r²SCAN run on Au₃Ca₇ (P6₃mc, #186), 197Au Mössbauer spectrum finished: Au quadrupole splitting = 1.41 mm/s, EFG V_zz (Au) = 12.6 ×10²¹ V/m², EFG asymmetry parameter η at the Au site = 0.55
r²SCAN run on Ag₂Al₃HfIrZr₂ (Amm2, #38), 193Ir Mössbauer spectrum finished: Ir quadrupole splitting = -2.20 mm/s, EFG V_zz (Ir) = -14.3 ×10²¹ V/m², EFG asymmetry parameter η at the Ir site = 0.01
r²SCAN run on Cs₂Cu₂IrO₆ (R3̄m, #166), 193Ir Mössbauer spectrum finished: Ir quadrupole splitting = -2.72 mm/s, EFG V_zz (Ir) = -17.6 ×10²¹ V/m², EFG asymmetry parameter η at the Ir site = 0.00
r2SCAN+rVV10 run on Au₂CsPuSb₂ (P3̄m1, #164), 197Au Mössbauer spectrum finished: Au quadrupole splitting = 3.93 mm/s, EFG V_zz (Au) = 37.0 ×10²¹ V/m², EFG asymmetry parameter η at the Au site = 0.02
r²SCAN run on Sr2AuZn2 (Amm2), 197Au Mössbauer spectrum finished: Au quadrupole splitting = 2.96 mm/s, EFG V_zz (Au) = 26.5 ×10²¹ V/m², EFG asymmetry parameter η at the Au site = 0.57
r²SCAN run on IrMg₆ (Cmcm, #63), 193Ir Mössbauer spectrum finished: Ir quadrupole splitting = 0.99 mm/s, EFG V_zz (Ir) = 6.01 ×10²¹ V/m², EFG asymmetry parameter η at the Ir site = 0.63
r²SCAN run on Y2NiIr3 (R-3m), 193Ir Mössbauer spectrum finished: Ir quadrupole splitting = -3.84 mm/s, EFG V_zz (Ir) = -23.6 ×10²¹ V/m², EFG asymmetry parameter η at the Ir site = 0.59
r²SCAN run on AuO₆Pt₃ (Cmmm, #65), 197Au Mössbauer spectrum finished: Au quadrupole splitting = 2.38 mm/s, EFG V_zz (Au) = 19.5 ×10²¹ V/m², EFG asymmetry parameter η at the Au site = 0.98
r²SCAN run on AuHf₄Zn₃ (Pmm2, #25), 197Au Mössbauer spectrum finished: Au quadrupole splitting = 4.27 mm/s, EFG V_zz (Au) = 40.2 ×10²¹ V/m², EFG asymmetry parameter η at the Au site = 0.08
r²SCAN run on La8Au2In (C2/m), 197Au Mössbauer spectrum finished: Au quadrupole splitting = -1.52 mm/s, EFG V_zz (Au) = -13.0 ×10²¹ V/m², EFG asymmetry parameter η at the Au site = 0.80
r²SCAN run on Fe3Ir2Pd (P4/mmm), 193Ir Mössbauer spectrum finished: Ir quadrupole splitting = 1.38 mm/s, EFG V_zz (Ir) = 8.94 ×10²¹ V/m², EFG asymmetry parameter η at the Ir site = 0.00
r²SCAN run on IrMg₄Sn (P1̄, #2), 193Ir Mössbauer spectrum finished: Ir quadrupole splitting = -4.96 mm/s, EFG V_zz (Ir) = -29.7 ×10²¹ V/m², EFG asymmetry parameter η at the Ir site = 0.72
r²SCAN run on IrRh₉Zn₂ (P4/mmm, #123), 193Ir Mössbauer spectrum finished: Ir quadrupole splitting = -0.23 mm/s, EFG V_zz (Ir) = -1.51 ×10²¹ V/m², EFG asymmetry parameter η at the Ir site = 0.00
r²SCAN run on CaIr₄Y (F4̄3m, #216), 193Ir Mössbauer spectrum finished: Ir quadrupole splitting = -3.24 mm/s, EFG V_zz (Ir) = -21.0 ×10²¹ V/m², EFG asymmetry parameter η at the Ir site = 0.00
r²SCAN run on Au₂Ca₈Pt (C2/m, #12), 197Au Mössbauer spectrum finished: Au quadrupole splitting = -1.54 mm/s, EFG V_zz (Au) = -13.9 ×10²¹ V/m², EFG asymmetry parameter η at the Au site = 0.54
r²SCAN run on SrZrTaIr2 (I-4m2), 193Ir Mössbauer spectrum finished: Ir quadrupole splitting = -3.93 mm/s, EFG V_zz (Ir) = -24.7 ×10²¹ V/m², EFG asymmetry parameter η at the Ir site = 0.43